| Crystal | Space group | Case | Theory | Remark | Result |
|---|---|---|---|---|---|
| diamond-cubic Ge | Fd-3m | B on Ge's site, charge -1 | PBEsol | from a small supercell, whose images affect the defect strongly; the host's gap nearly or wholly closes in this functional | isotropic on-site force constant of B 10.9 eV/Å² |
| (0001)-oriented α-Al2O3 with its surface hydroxylated to 15.3 bridging OH per nm² | - | O atom (in CH3O3S; bonded to S; accepting 2 H bonds from O; one of 2 alike) of the adsorbed product of the step OH* + MeSO3H → O3SMe* + H2O, 0.73 nm⁻² coverage | PBEsol ΔSCF on r2SCAN+rVV10 geometries | not checked against measurements; the product may have lower forms | O 1s binding energy shift relative to O bonded to S in gas-phase methanesulfonic acid -2.15 eV |
| bare Cu(111) versus AlN(0001), with NH2 on three in four of the top Al atoms and NH3 on the rest | - | initial uptake of methoxo(methyl)bis(methylcyclopentadienyl)hafnium with no inhibitor, precursor at 10 Pa | transition-state theory on optB88-vdW//r2SCAN+rVV10 (no better than guessing on published processes) | r2SCAN+rVV10 missed its lab check on sticking probabilities; first steps on ideal surfaces, not a film's selectivity; the limits are for a further step that takes 1 s or no time; this approach missed its lab check on selectivity; uptake on AlN is rough; uptake on Cu(111) may be too high | lower bound on log10(r_uptake on Cu(111) / r_uptake on AlN) at 150 °C 9.8; lower bound on log10(r_uptake on Cu(111) / r_uptake on AlN) at 250 °C 7.8; lower bound on log10(r_uptake on Cu(111) / r_uptake on AlN) at 350 °C 6.5; upper bound on log10 of the uptake-rate ratio, Cu(111) to AlN, at 150 °C 18.0; upper bound on log10 of the uptake-rate ratio, Cu(111) to AlN, at 250 °C 14.5; upper bound on log10 of the uptake-rate ratio, Cu(111) to AlN, at 350 °C 12.1 |
| methylated amorphous SiO2 (a model of SiOCH), with 2.8 Si-CH3 and 1.4 OH per nm² | - | reaction O-[C3H9Si]* + Ru(EtCp)2 → O-Ru(EtCp)* + [C3H9Si]EtCp (Ru(EtCp)2 = bis(ethylcyclopentadienyl)ruthenium) at a full inhibitor layer of (diethylamino)trimethylsilane (bound by SiMe3(NEt2) + H* → SiC3H9* + C4H11N; 0.7 per nm²), 1.45 nm² cell, gas at 10 Pa | transition-state theory on rev-vdW-DF2//r2SCAN+rVV10 | not checked against measurements; from a constrained structure, not a true saddle; one patch of a glass that a learned potential made; the final products' energy is unknown; the slab may have a lower form; with estimated vibrations | log10 of the net rate per site in s⁻¹ at 150 °C, ignoring competing reactions -45.2; log10 of the net rate per site in s⁻¹ at 250 °C, ignoring competing reactions -36.8; log10 of the net rate per site in s⁻¹ at 350 °C, ignoring competing reactions -31.1 |
| isolated neutral Mg–Hg atom pair | - | lowest-energy state found, separate α and β spatial orbitals | scalar-relativistic r2SCAN | - | ⟨S²⟩ at 0.6 Å 0.00; ⟨S²⟩ at 0.7 Å 0.00; ⟨S²⟩ at 0.8 Å 2.01; ⟨S²⟩ at 0.9 Å 6.00; ⟨S²⟩ at 1 Å 6.00; ⟨S²⟩ at 1.1 Å 2.31 |
| tetragonal (P42/nmc) ZrO2 | - | clamped to the polar phase's (111) plane at +3% biaxial strain, in its own lowest orientation | LDA | not checked against measurements | minimum pseudocubic lattice parameter 5.087 Å; intermediate pseudo-cubic cell parameter 5.088 Å; longest edge of the pseudocubic cell 5.190 Å |
| dissociation of adsorbed SiH2I2 into adsorbed SiH2I and I on Cu(111) | - | - | r2SCAN+rVV10//rev-vdW-DF2 | the same calculation in rev-vdW-DF2 missed its lab check; it probably has a faster way to split | transition-state energy referenced to the vapor-phase reactant -2.60 eV |
| gallium zinc oxide (amorphous, 5 Ga per 1 Zn) | - | O atom (neighbours Ga at 1.86 Å (which has 4 O), Ga at 1.88 Å (4 O), Zn at 1.97 Å (4 O); H at 2.27 Å; 2.27 Å from the defect) at interstitial H (charge 0; as H on metal; nearest metals Zn at 1.8 Å, Zn at 2.3 Å, Ga at 2.5 Å, Ga at 2.9 Å and Ga at 3.1 Å) | r2SCAN | a learned potential made the glass; this form is never the stable one in HSE06 | spin-up minus spin-down s-electron count in the atomic PAW sphere 0.006 electrons; n_p↑ − n_p↓ within the atomic PAW sphere 0.097 electrons |
| H_i in the interfacial region of Si3N4 on Si(001) | - | 0.3 Å into the Si from interface 2, bonded to 1 N at charge +1, bonded to 1 N at charge -1 | HSE06 | one site in one model; the H stays a proton, with its electrons on the stack's own atoms; this method missed its lab check | ε(+1/0) − E_VBM, Si 0.85 eV; E_c − E(+1/0), Si 0.28 eV; (+1/0) charge transition level above the a-Si3N4 VBM 2.28 eV; separation between the amorphous Si3N4 conduction-band edge and the +1/0 trap level, E_C − E_t 2.16 eV |
| a free-standing (111) film of 2 cation layers cut from polar orthorhombic (Pca21) Hf0.5Zr0.5O2 | - | polar axis c, Hf and Zr in alternate planes, with 4 H2O taken up on each face and 1 × (H⁺ taken off on the positive face and H⁺ added on the negative face) per 45 Å² cell | one-shot HSE06 on r2SCAN+rVV10 orbitals and geometries | not checked against measurements; some molecules are loosely bound and turn easily; sensitive to the arrangement of H; the k-mesh can miss a band edge | electron affinity (EA) based on the bulk conduction band edge, on the face with positive polarisation charge 1.14 eV; electron affinity χ of the negatively poled surface, referenced to the bulk conduction band minimum 0.11 eV |
| As dangling bond (backed by one As, one Ga and one In) with O in place of the As near the interface of Al2O3 on As-terminated In0.5Ga0.5As(001) | - | 0.9 Å into the In0.5Ga0.5As from its upper (001) interface with Al2O3, arsenic-terminated (interface 1) | r2SCAN | one site in one model; one charge is only metastable; the defect moves or rebonds away from this site; its depth differs with its charge; the same calculation in HSE06 missed its lab check | +2/+1 trap level above the In0.5Ga0.5As valence band edge -1.42 eV |
| β-N4Si3 | - | Os dopant on a Si site, overall spin moment 1 μB when the defect charge is -1, 0 μB when it is -2, metastable arrangement when it is -2 | DD-r2SCAN | one charge is never the lowest (negative U); a lower electronic state was found; such barriers missed their lab check, and real ones can be far lower | electron capture barrier from Marcus theory (initial charge state -1) 0.24 eV |